{"compound": "trigonal KBaCu2Sb2", "space_group": "P-3m1, no. 164", "method": "r²SCAN", "electron-phonon resistivity at 300 K [μΩ-cm]": 20.6}
{"compound": "monoclinic RbPdPb", "space_group": "P21/m, no. 11", "method": "r²SCAN", "electron-phonon resistivity at 300 K [μΩ-cm]": 61.2}
{"compound": "silver subfluoride (Ag2F)", "space_group": "P-3m1, no. 164", "method": "GGA-PBEsol", "electron-phonon resistivity at 300 K [μΩ-cm]": 13.9, "experiment": "resistivity 90.9 μΩ cm (in the basal plane, 295 K, conductivity, along metallic layers)"}
{"compound": "tetragonal SrRuP", "space_group": "P4/nmm, no. 129", "method": "r²SCAN", "electron-phonon resistivity at 300 K [μΩ-cm]": 33.8}
{"compound": "Zr3OsGa5", "space_group": "P-62m", "method": "GGA-PBEsol", "electron-phonon resistivity at 300 K [μΩ-cm]": 48.5}
{"compound": "rhombohedral Th2TcAl3", "space_group": "R-3m, no. 166", "method": "GGA-PBEsol", "electron-phonon resistivity at 300 K [μΩ-cm]": 49.9}
{"compound": "tetragonal MgNiAs", "space_group": "P4/nmm, no. 129", "method": "r²SCAN", "electron-phonon resistivity at 300 K [μΩ-cm]": 33.9}
{"compound": "ZrCuSiP", "space_group": "P4/nmm", "method": "GGA-PBEsol", "electron-phonon resistivity at 300 K [μΩ-cm]": 15.9}
{"compound": "KPd3HgSe2", "space_group": "R-3m", "method": "GGA-PBEsol", "electron-phonon resistivity at 300 K [μΩ-cm]": 10.7}
{"compound": "ScCd3", "space_group": "P63/mmc", "method": "r²SCAN", "electron-phonon resistivity at 300 K [μΩ-cm]": 18.9}
{"compound": "orthorhombic LuAlC", "space_group": "Cmcm, no. 63", "method": "GGA-PBEsol", "electron-phonon resistivity at 300 K [μΩ-cm]": 16.0}
{"compound": "cubic LiCaAuPb", "space_group": "F-43m, no. 216", "method": "GGA-PBEsol", "electron-phonon resistivity at 300 K [μΩ-cm]": 57.2}
{"compound": "cubic Li2AuIn", "space_group": "F-43m, no. 216", "method": "GGA-PBEsol", "electron-phonon resistivity at 300 K [μΩ-cm]": 8.9}
{"compound": "hexagonal Zr2CdN", "space_group": "P63/mmc, no. 194", "method": "GGA-PBEsol", "electron-phonon resistivity at 300 K [μΩ-cm]": 22.8}
{"compound": "Heusler MgPd2In", "method": "r²SCAN", "electron-phonon resistivity at 300 K [μΩ-cm]": 6.2}
{"compound": "YbPd2Ge2", "space_group": "I4/mmm", "method": "r²SCAN", "electron-phonon resistivity at 300 K [μΩ-cm]": 27.3}